PBEsol run on Al1 Ni1 (space group Pm-3m), Hf incorporated on the Al sublattice (remark: not checked against measurements) finished: relative formation energy of Hf (most stable site = 0) under extreme Ni-rich conditions, at which a native defect forms at no energy cost = 0.00 eV, relative formation energy of Hf (most stable site = 0) under extreme Al-rich conditions, at which a native defect forms at no energy cost = 0.00 eV, E_f − E_f,min for Hf sites at mid-range chemical potentials = 0.00 eV